{"compound": "PdNa2Br6", "space_group": "R-3, no. 148", "method": "DFT-LDA", "volume [Å³ per atom]": 25}